Computed values

Task: estimate the optB88-vdW result for Hf3V3C5N [P4/mmm].
Answer: D(E) averaged from about 0.4 eV below to about 0.4 eV above EF 0.564 states/eV per atom and highest spin magnetic moment among all atomic sites 0.494 Bohr magnetons

Task: estimate the PBEsol+SOC result for tetragonal Li₂BeSnTe₄ (lithium beryllium tin telluride) [I-4, no. 82].
Answer: electron band mass 0.48 m₀